DFT results

| compound | space group | theory | formation energy [eV/atom] |
|---|---|---|---|
| NaAl₂ | Fd3̄m | r²SCAN | 0.04 |